DFT results

PET-MAD-S 1.6 (machine-learned potential) predicts that BaZnBO3F [P-6] (+2% biaxial strain in the (11-20) plane) has a strain energy E$_s$ of 4.350 meV/atom and an avg. in-plane stress (+ = tension) of 2.551 GPa.
r2SCAN gives YWN$_3$ [No. 161] (uniaxially strained by -2% along [11$\bar{2}$0]) a strain energy E$_s$ of 2.512 meV/atom and a σ$_{uniaxial}$ (tensile > 0) of -3.807 GPa.
SevenNet-0 (machine-learned potential) predicts that Zr$_2$GaSb$_3$ [No. 115] (under +3.6% shear between [100] and [001]) has a strain energy E$_s$ of 1.097 meV/atom and a shear stress τ of 0.473 GPa.
SCAN predicts that hexagonal La$_2$O$_3$ [No. 164] (under +3.6% shear between [1$\bar{1}$00] and [0001]) has a strain energy E$_s$ of 4.178 meV/atom and a shear stress τ of 2.329 GPa.
PBEsol predicts that B$_2$AsSb [No. 160] (+1.6% (0001) biaxial strain) has a strain energy E$_s$ of 7.225 meV/atom and an avg. in-plane stress (+ = tension) of 4.493 GPa.
r2SCAN+rVV10 predicts that trigonal Se [No. 152] (-3% (0001) biaxial strain) has a strain energy E$_s$ of 3.927 meV/atom and an avg. in-plane stress (+ = tension) of -0.731 GPa.
PBEsol gives In$_6$WO$_{12}$ [No. 148] (uniaxial [0001] strain of -3.6%, laterally clamped) a strain energy E$_s$ of 15.12 meV/atom and a σ$_{uniaxial}$ (tensile > 0) of -11.41 GPa.
TM predicts that Sc$_2$InN$_3$ [No. 164] (-2.4% (0001) biaxial strain) has a strain energy E$_s$ of 21.59 meV/atom and an avg. in-plane stress (+ = tension) of -11.96 GPa.
SevenNet-0 (machine-learned potential) predicts that Au$_2$CuSn [No. 160] (-1% (10$\bar{1}$0) biaxial strain) has a strain energy E$_s$ of 0.292 meV/atom and an avg. in-plane stress (+ = tension) of -0.226 GPa.
r2SCAN gives Hf$_2$S [No. 194] (-1.2% (10$\bar{1}$0) biaxial strain) a strain energy E$_s$ of 4.332 meV/atom and an avg. in-plane stress (+ = tension) of -3.196 GPa.
EAM (force field) predicts that gamma-TiCu (+2.4% (100) biaxial strain) has a strain energy E$_s$ of 2.841 meV/atom and an avg. in-plane stress (+ = tension) of 1.450 GPa.
PBEsol gives Cs4Sn3PbSb4 [P3m1] (-1.6% biaxial strain in the (10-10) plane) a strain energy E$_s$ of 2.214 meV/atom and an avg. in-plane stress (+ = tension) of -0.552 GPa.
TM predicts that AlNbO$_4$ [No. 30] (uniaxially strained by +1.6% along [100]) has a strain energy E$_s$ of 2.357 meV/atom and a σ$_{uniaxial}$ (tensile > 0) of 4.958 GPa.
PET-MAD-S 1.6 (machine-learned potential) gives Hg3SSe2 [P3m1] (-2.4% uniaxial strain along [11-20]) a strain energy E$_s$ of 1.950 meV/atom and a σ$_{uniaxial}$ (tensile > 0) of -0.878 GPa.
LDA predicts that ZnO (-2% (10$\bar{1}$0) biaxial strain) has a strain energy E$_s$ of 5.352 meV/atom and an avg. in-plane stress (+ = tension) of -3.655 GPa.
PBEsol gives ZrMo2O8 [Pmn21] (-1.6% biaxial strain in the (001) plane) a strain energy E$_s$ of 3.384 meV/atom and an avg. in-plane stress (+ = tension) of -1.910 GPa.
PBEsol gives CdTe (uniaxially strained by +0.8% along [110]) a strain energy E$_s$ of 0.244 meV/atom and a σ$_{uniaxial}$ (tensile > 0) of 0.318 GPa.
Stillinger-Weber (force field) predicts that ordered Hg$_{0.75}$Zn$_{0.25}$Se$_{0.25}$Te$_{0.75}$ [No. 25] (+1.6% (001) biaxial strain) has a strain energy E$_s$ of 2.826 meV/atom and an avg. in-plane stress (+ = tension) of 0.906 GPa.
r2SCAN gives AgAlS$_2$ [No. 166] (+2% (0001) biaxial strain, out-of-plane dimension fixed) a strain energy E$_s$ of 7.244 meV/atom and an avg. in-plane stress (+ = tension) of 2.912 GPa.
r2SCAN gives Si3GeSn2 [I-4m2] (+1% biaxial strain in the (001) plane) a strain energy E$_s$ of 1.821 meV/atom and an avg. in-plane stress (+ = tension) of 1.197 GPa.
PBEsol gives Mg$_3$Ga$_2$O$_6$ [No. 160] (-2.4% (0001) biaxial strain) a strain energy E$_s$ of 12.65 meV/atom and an avg. in-plane stress (+ = tension) of -7.922 GPa.
r2SCAN predicts that Al5As2Sb3 [R-3m] (-2% biaxial strain in the (11-20) plane) (remark: doubtful) has a strain energy E$_s$ of 5.978 meV/atom.
PBEsol gives Ba4PI4Br [C2/m] (-0.8% biaxial strain in the (100) plane) a strain energy E$_s$ of 0.737 meV/atom and an avg. in-plane stress (+ = tension) of -0.344 GPa.
PBEsol gives ordered In$_{0.5}$Al$_{0.5}$Sb [No. 160] (-1.5% (0001) biaxial strain) a strain energy E$_s$ of 5.012 meV/atom and an avg. in-plane stress (+ = tension) of -1.591 GPa.